Computed values

When Rb$_3$SrHg$_2$Cl$_9$ (space group No. 164) is calculated with r2SCAN+rVV10, the n(Rb 4p) per atom summed over filled states is 6.0, the occupied Rb 4p band center relative to the valence band maximum is -9.44 eV, the n(Hg 5d) per atom summed over filled states is 10, the occupied Hg 5d band center relative to the valence band maximum is -5.38 eV, the n(Cl 3p) per atom summed over filled states is 5.7 and the occupied Cl 3p band center relative to the valence band maximum is -1.59 eV. We ran r2SCAN meta-GGA on Nb2Ru5Ge (space group Pbam) and found that its n(Nb 4d) per atom summed over filled states is 4.0, its niobium 4d band centre (filled states only, Fermi level at zero) is -3.08 eV, its n(Ru 4d) per atom summed over filled states is 7.3, its ruthenium 4d band centre (filled states only, Fermi level at zero) is -2.62 eV, its n(Ge 4s) per atom summed over filled states is 1.3 and its germanium 4s band centre (filled states only, Fermi level at zero) is -9.72 eV. When Sc$_3$Hf$_2$Zr$_3$ (space group No. 71) is calculated with r2SCAN meta-GGA, the n(Sc 3d) per atom summed over filled states is 1.8, the scandium 3d band centre (filled states only, Fermi level at zero) is -1.16 eV, the n(Hf 5d) per atom summed over filled states is 3.1, the hafnium 5d band centre (filled states only, Fermi level at zero) is -1.38 eV, the n(Zr 4d) per atom summed over filled states is 3.3 and the zirconium 4d band centre (filled states only, Fermi level at zero) is -1.18 eV. We ran r2SCAN meta-GGA on BaF$_4$ (space group No. 166) and found that its n(Ba 5p) per atom summed over filled states is 6.0, its occupied Ba 5p band center relative to the valence band maximum is -8.53 eV, its n(F 2p) per atom summed over filled states is 5.4 and its occupied F 2p band center relative to the valence band maximum is -1.75 eV. We ran r2SCAN meta-GGA on Sr$_2$CuAuP$_2$ (space group No. 187) and found that its n(Cu 3d) per atom summed over filled states is 9.8, its copper 3d band centre (filled states only, Fermi level at zero) is -3.56 eV, its n(Au 5d) per atom summed over filled states is 9.6, its gold 5d band centre (filled states only, Fermi level at zero) is -5.83 eV, its n(P 3p) per atom summed over filled states is 4.6 and its phosphorus 3p band centre (filled states only, Fermi level at zero) is -3.50 eV. We ran r2SCAN meta-GGA on Na$_2$CuSbS$_3$ (space group No. 14) and found that its n(Cu 3d) per atom summed over filled states is 9.7, its occupied Cu 3d band center relative to the valence band maximum is -1.72 eV, its n(Sb 5s) per atom summed over filled states is 1.7, its occupied Sb 5s band center relative to the valence band maximum is -9.11 eV, its n(Sb 5p) per atom summed over filled states is 2.6 and its n(S 3p) per atom summed over filled states is 4.9. We ran r2SCAN+rVV10 on KLi$_2$Tl$_3$I$_6$ (space group No. 12) and found that its n(K 3p) per atom summed over filled states is 6.0, its occupied K 3p band center relative to the valence band maximum is -13.21 eV, its n(Tl 6s) per atom summed over filled states is 2.0, its occupied Tl 6s band center relative to the valence band maximum is -4.23 eV, its n(Tl 6p) per atom summed over filled states is 0.9 and its n(I 5p) per atom summed over filled states is 5.5. When Ba2GeTe2F2 (space group P-4m2) is calculated with r2SCAN+rVV10, the n(Te 5s) per atom summed over filled states is 1.8, the occupied Te 5s band center relative to the valence band maximum is -10.70 eV, the n(Te 5p) per atom summed over filled states is 4.8, the occupied Te 5p band center relative to the valence band maximum is -2.04 eV, the n(F 2p) per atom summed over filled states is 5.7 and the occupied F 2p band center relative to the valence band maximum is -5.66 eV. When Li$_2$CeHfSe$_4$ (space group No. 10) is calculated with r2SCAN meta-GGA, the n(Ce 5d) per atom summed over filled states is 2.0, the n(Ce 4f) per atom summed over filled states is 1.2, the cerium 4f band centre (filled states only, Fermi level at zero) is -0.79 eV, the n(Hf 5d) per atom summed over filled states is 2.7, the n(Se 4p) per atom summed over filled states is 4.7 and the selenium 4p band centre (filled states only, Fermi level at zero) is -4.12 eV. We ran r2SCAN+rVV10 on C$_{10}$H$_{12}$CuN$_4$O$_6$S$_2$ (space group No. 2) and found that its n(Cu 3d) per atom summed over filled states is 9.3, its occupied Cu 3d band center relative to the valence band maximum is -2.76 eV, its n(C 2p) per atom summed over filled states is 2.4, its occupied C 2p band center relative to the valence band maximum is -6.27 eV, its n(O 2p) per atom summed over filled states is 4.7 and its occupied O 2p band center relative to the valence band maximum is -4.44 eV. We ran r2SCAN+rVV10 on GaAsSeS$_3$ (space group No. 1) and found that its n(Ga 4s) per atom summed over filled states is 1.0, its occupied Ga 4s band center relative to the valence band maximum is -7.61 eV, its n(Ga 4p) per atom summed over filled states is 1.7, its n(As 4s) per atom summed over filled states is 1.4, its occupied As 4s band center relative to the valence band maximum is -12.74 eV and its n(As 4p) per atom summed over filled states is 2.8. When Ti$_6$PtZn$_5$ (space group No. 65) is calculated with r2SCAN meta-GGA, the n(Ti 3d) per atom summed over filled states is 3.1, the titanium 3d band centre (filled states only, Fermi level at zero) is -1.52 eV, the n(Pt 5d) per atom summed over filled states is 9.0, the platinum 5d band centre (filled states only, Fermi level at zero) is -3.98 eV, the n(Zn 3d) per atom summed over filled states is 9.9 and the zinc 3d band centre (filled states only, Fermi level at zero) is -7.22 eV. When Hf$_8$Rh$_3$Ag (space group No. 123) is calculated with r2SCAN meta-GGA, the n(Hf 5d) per atom summed over filled states is 3.0, the hafnium 5d band centre (filled states only, Fermi level at zero) is -1.89 eV, the n(Rh 4d) per atom summed over filled states is 8.3, the rhodium 4d band centre (filled states only, Fermi level at zero) is -3.17 eV, the n(Ag 4d) per atom summed over filled states is 9.7 and the silver 4d band centre (filled states only, Fermi level at zero) is -5.38 eV. When K3Yb(PO4)2 (space group C2/m) is calculated with r2SCAN meta-GGA, the n(K 3p) per atom summed over filled states is 6.0, the occupied K 3p band center relative to the valence band maximum is -11.80 eV, the n(Yb 5d) per atom summed over filled states is 1.2, the occupied Yb 5d band center relative to the valence band maximum is -3.80 eV, the n(Yb 4f) per atom summed over filled states is 13 and the occupied Yb 4f band center relative to the valence band maximum is -1.34 eV. We ran r2SCAN+rVV10 on CoPdSb6 (space group C2/m) and found that its n(Sb 5p) per atom summed over filled states is 3.3 and its antimony 5p band centre (filled states only, Fermi level at zero) is -3.65 eV. When SrPd3O4 (space group Pm-3n) is calculated with r2SCAN meta-GGA, the n(Pd 4d) per atom summed over filled states is 8.6, the palladium 4d band centre (filled states only, Fermi level at zero) is -2.91 eV, the n(O 2p) per atom summed over filled states is 5.0 and the oxygen 2p band centre (filled states only, Fermi level at zero) is -4.42 eV. When Sr$_3$Pt$_8$Ga (space group No. 160) is calculated with r2SCAN meta-GGA, the n(Pt 5d) per atom summed over filled states is 9.1, the platinum 5d band centre (filled states only, Fermi level at zero) is -3.15 eV, the n(Ga 4s) per atom summed over filled states is 1.6, the gallium 4s band centre (filled states only, Fermi level at zero) is -5.54 eV, the n(Ga 4p) per atom summed over filled states is 1.9 and the gallium 4p band centre (filled states only, Fermi level at zero) is -3.69 eV. We ran r2SCAN meta-GGA on sodium aluminum dioxide (space group No. 33) and found that its n(Al 3p) per atom summed over filled states is 0.7, its occupied Al 3p band center relative to the valence band maximum is -2.65 eV, its n(O 2p) per atom summed over filled states is 5.3 and its occupied O 2p band center relative to the valence band maximum is -1.63 eV. We ran r2SCAN meta-GGA on MnInAlS4 (space group Imma) and found that its n(S 3p) per atom summed over filled states is 4.8 and its occupied S 3p band center relative to the valence band maximum is -3.30 eV. When Rb2W2O7 (space group P21/c) is calculated with r2SCAN meta-GGA, the n(Rb 4p) per atom summed over filled states is 6.0, the occupied Rb 4p band center relative to the valence band maximum is -8.77 eV, the n(W 5d) per atom summed over filled states is 3.1, the occupied W 5d band center relative to the valence band maximum is -4.09 eV, the n(O 2p) per atom summed over filled states is 4.9 and the occupied O 2p band center relative to the valence band maximum is -2.35 eV. We ran r2SCAN meta-GGA on La2CoB10 (space group Pbam) and found that its n(La 5d) per atom summed over filled states is 1.8, its lanthanum 5d band centre (filled states only, Fermi level at zero) is -4.25 eV, its n(La 4f) per atom summed over filled states is 0.2, its lanthanum 4f band centre (filled states only, Fermi level at zero) is -2.53 eV, its n(Co 3d) per atom summed over filled states is 7.7 and its cobalt 3d band centre (filled states only, Fermi level at zero) is -2.25 eV. When Rb$_4$Ce$_3$HfSe$_8$ (space group No. 166) is calculated with r2SCAN+rVV10, the n(Se 4p) per atom summed over filled states is 4.8 and the selenium 4p band centre (filled states only, Fermi level at zero) is -3.78 eV. When As (space group Pm-3m) is calculated with r2SCAN meta-GGA, the n(As 4s) per atom summed over filled states is 1.8, the arsenic 4s band centre (filled states only, Fermi level at zero) is -10.88 eV, the n(As 4p) per atom summed over filled states is 3.2 and the arsenic 4p band centre (filled states only, Fermi level at zero) is -3.92 eV. We ran r2SCAN meta-GGA on CaPd6Au5 (space group Immm) and found that its n(Pd 4d) per atom summed over filled states is 9.5, its palladium 4d band centre (filled states only, Fermi level at zero) is -1.99 eV, its n(Au 5d) per atom summed over filled states is 9.7 and its gold 5d band centre (filled states only, Fermi level at zero) is -3.84 eV. We ran r2SCAN meta-GGA on Y$_2$CuAu$_4$Ga$_3$ (space group No. 115) and found that its n(Y 4d) per atom summed over filled states is 2.0, its yttrium 4d band centre (filled states only, Fermi level at zero) is -2.42 eV, its n(Cu 3d) per atom summed over filled states is 9.7, its copper 3d band centre (filled states only, Fermi level at zero) is -2.54 eV, its n(Au 5d) per atom summed over filled states is 9.5 and its gold 5d band centre (filled states only, Fermi level at zero) is -5.28 eV. When SnIrTe (space group No. 14) is calculated with r2SCAN meta-GGA, the n(Sn 5s) per atom summed over filled states is 1.5, the occupied Sn 5s band center relative to the valence band maximum is -7.29 eV, the n(Sn 5p) per atom summed over filled states is 2.5, the occupied Sn 5p band center relative to the valence band maximum is -3.24 eV, the n(Ir 5d) per atom summed over filled states is 8.1 and the occupied Ir 5d band center relative to the valence band maximum is -2.77 eV. When NaBi2USe6 (space group R3) is calculated with r2SCAN+rVV10, the n(Bi 6s) per atom summed over filled states is 1.9, the occupied Bi 6s band center relative to the valence band maximum is -10.20 eV, the n(Bi 6p) per atom summed over filled states is 2.2, the n(U 6d) per atom summed over filled states is 2.6, the n(U 5f) per atom summed over filled states is 2.8 and the occupied U 5f band center relative to the valence band maximum is -0.74 eV. When MgTe2O5 (space group Pbcn) is calculated with r2SCAN meta-GGA, the n(Te 5s) per atom summed over filled states is 1.4, the occupied Te 5s band center relative to the valence band maximum is -8.70 eV, the n(Te 5p) per atom summed over filled states is 1.9, the occupied Te 5p band center relative to the valence band maximum is -5.07 eV, the n(O 2p) per atom summed over filled states is 5.1 and the occupied O 2p band center relative to the valence band maximum is -3.48 eV. We ran r2SCAN meta-GGA on La$_3$Pd$_2$Ga$_2$ (space group No. 57) and found that its n(Ga 4s) per atom summed over filled states is 1.2, its gallium 4s band centre (filled states only, Fermi level at zero) is -6.23 eV, its n(Ga 4p) per atom summed over filled states is 2.2 and its gallium 4p band centre (filled states only, Fermi level at zero) is -1.72 eV. When ZnS$_2$O$_6$·6H$_2$O (space group No. 2) is calculated with r2SCAN+rVV10, the n(Zn 3d) per atom summed over filled states is 10, the occupied Zn 3d band center relative to the valence band maximum is -2.87 eV, the n(H 1s) per atom summed over filled states is 0.3, the occupied H 1s band center relative to the valence band maximum is -6.70 eV, the n(S 3p) per atom summed over filled states is 1.8 and the occupied S 3p band center relative to the valence band maximum is -6.46 eV. When CoSb$_2$O$_3$Cl$_2$ (space group No. 2) is calculated with r2SCAN+U+rVV10, the n(Co 3d) per atom summed over filled states is 7.2, the occupied Co 3d band center relative to the valence band maximum is -2.72 eV, the n(Sb 5s) per atom summed over filled states is 1.6, the occupied Sb 5s band center relative to the valence band maximum is -6.34 eV, the n(Sb 5p) per atom summed over filled states is 1.5 and the occupied Sb 5p band center relative to the valence band maximum is -3.57 eV. When CuAsSe$_2$ (space group No. 33) is calculated with r2SCAN meta-GGA, the n(Cu 3d) per atom summed over filled states is 9.7, the occupied Cu 3d band center relative to the valence band maximum is -2.19 eV, the n(As 4s) per atom summed over filled states is 1.9, the occupied As 4s band center relative to the valence band maximum is -10.91 eV, the n(As 4p) per atom summed over filled states is 2.8 and the n(Se 4p) per atom summed over filled states is 4.5.